Within r2SCAN+rVV10, KIn3Cl6 in P2_1/c is found to have an electron density-of-states effective mass of 5.0 m₀, an effective density of states at the conduction band edge at 300 K of 2.8e+20 cm⁻³, a CB1–CB2 separation of 0.00 eV, an effective mass (holes) of 3.0 m₀, a hole density-of-states effective mass of 4.0 m₀ and a hole effective density of states (Nv) at 300 K of 2e+20 cm⁻³.

IrAsP in P21/c was studied in HSE, where its calculated band gap Eg equals 0.86 eV.

Within r²SCAN, Ti3Ru4Sn in Pmmm is found to have a bare conduction-electron plasma energy Ep of 2.20 eV, a lowest bare plasma energy over all polarisations of 1.65 eV, a lowest plasmon energy of 15.03 eV, a percentage of solar radiation absorbed by an opaque slab of 44 %, a luminous transmittance of a 10 nm thick film of 11 % and a spectral width of the indefinite-permittivity range of 0.00 eV.

Within r²SCAN, Sr2MgPt4Si3 in P-4m2 is found to have a Sr-4d N(EF) per eV per Sr atom of 0.54, a Pt-5d N(EF) per eV per Pt atom of 0.34 and a Si-3p N(EF) per eV per Si atom of 0.65.

Within r²SCAN, Ca8CuN2 in C2/m is found to have a shortest Ca–N distance of 2.39 Å and a shortest Ca–Cu distance of 2.87 Å.

lanthanum orthoferrite in P4mm was studied in r2SCAN+U, where its CBM effective mass equals 5.80 m₀.

Within r²SCAN, W3CrB2 in Fmm2 is found to have an ε′(633 nm) of 4.1 and an absorptive part ε2 of the complex permittivity for 633 nm light of 26.

ErRh3Si2 in P6/mmm was studied in r²SCAN, where its worst-axis ρ0λ equals 39.5 ×10⁻¹⁶ Ω m².

Sr2InTiS5 in Cmc2_1 was studied in r²SCAN, where its ΔEf equals -1.72 eV atom⁻¹.

Rb2MgTe2 in Ibam was studied in r2SCAN+rVV10 shifted to the HSE06 gap, where its n (E ∥ a, λ = 589 nm) equals 2.15, its RI at 589 nm (along b) equals 2.15 and its refractive index nc at 589 nm equals 2.20.

Ca2IrGa3 in R-3m was studied in r²SCAN, where its V/N equals 18.7 Å³ per atom.

Within r²SCAN, Co7Pt3 in C2/m is found to have a DOS at the Fermi level (SOC included) of 0.71 per eV per atom and an E_coh (SOC) of 4.86 eV atom⁻¹.

TiTa3Co2 in Fmm2 was studied in r²SCAN, where its CIE L* equals 81, its redness (a*) equals 1, its yellowness (b*) equals 3 and its metric chroma C*ab equals 3.

Within r2SCAN+rVV10, TlAg5Te4 in Immm is found to have a Tl-6s N(EF) per eV per Tl atom of 0.16, a Tl-6p N(EF) per eV per Tl atom of 0.19, an Ag-4d N(EF) per eV per Ag atom of 0.10, a Te-5s N(EF) per eV per Te atom of 0.018 and a Te-5p N(EF) per eV per Te atom of 0.56.

Fe2PdP in Cmcm was studied in r²SCAN, where its iron 3d occupation number per atom equals 6.7, its centre of gravity of the occupied Fe 3d states with respect to the Fermi energy equals -2.68 eV, its palladium 4d occupation number per atom equals 9.2, its centre of gravity of the occupied Pd 4d states with respect to the Fermi energy equals -3.42 eV, its phosphorus 3p occupation number per atom equals 3.9 and its centre of gravity of the occupied P 3p states with respect to the Fermi energy equals -5.41 eV.

Within r2SCAN+rVV10 shifted to the HSE06 gap, Rb2Nd2NpS6 in C2/m is found to have a refractive index at 589 nm normal to the ab plane of 2.04, a n (E ∥ a, λ = 589 nm) of 2.23 and a RI at 589 nm (along b) of 2.23.

Within r²SCAN, Ti2VIn in P4/mmm is found to have a Ti-3d N(EF) per eV per Ti atom of 0.79, a V-3d N(EF) per eV per V atom of 0.82, an In-5s N(EF) per eV per In atom of 0.006 and an In-5p N(EF) per eV per In atom of 0.18.

Within r²SCAN, Zr2Ni9Sn in P4/mmm is found to have an ε′(633 nm) of -6.6 and an absorptive part ε2 of the complex permittivity for 633 nm light of 35.

Zr5HgIn4 in P4/mmm was studied in r²SCAN, where its mean Bader effective charge QB of Zr equals 0.93 e, its mean Bader effective charge QB of Hg equals -1.15 e and its mean Bader effective charge QB of In equals -0.87 e.

Within r2SCAN+rVV10, C23H32O6 in P1 is found to have an elastic tensor component C44 of 12.7 GPa, an elastic tensor component C55 of 5.7 GPa, an elastic tensor component C66 of 4.3 GPa, an elastic tensor component C14 of 0.0 GPa, an elastic tensor component C15 of -4.2 GPa and an elastic tensor component C16 of 1.4 GPa.

Within r²SCAN, Lu4Al2O9 in P21/c is found to have an elastic tensor component C11 of 249 GPa, an elastic tensor component C12 of 87.9 GPa, an elastic tensor component C13 of 102 GPa, an elastic tensor component C22 of 272 GPa, an elastic tensor component C23 of 109 GPa and an elastic tensor component C33 of 247 GPa.

TiCrAl6 in P4/mmm was studied in r²SCAN, where its ε″ (interband, 0.5 eV) equals 42, its ε″ (interband, 0.75 eV) equals 49, its ε″ (interband, 1 eV) equals 38, its ε″ (interband, 1.25 eV) equals 31, its ε″ (interband, 1.5 eV) equals 29 and its ε″ (interband, 2 eV) equals 27.

TaPd2Cu in Pmmn was studied in r²SCAN, where its volume-normalised absorption cross-section of a small spherical particle in water over 400–700 nm equals 10 μm²/μm³ and its volume-normalised absorption cross-section of a small spherical particle in water over 700–1350 nm equals 4.0 μm²/μm³.

Within r²SCAN, NbV2Rh in Ama2 is found to have a niobium 4d occupation number per atom of 4.3, a centre of gravity of the occupied Nb 4d states with respect to the Fermi energy of -2.48 eV, a vanadium 3d occupation number per atom of 3.9, a centre of gravity of the occupied V 3d states with respect to the Fermi energy of -1.76 eV, a rhodium 4d occupation number per atom of 8.1 and a centre of gravity of the occupied Rh 4d states with respect to the Fermi energy of -3.58 eV.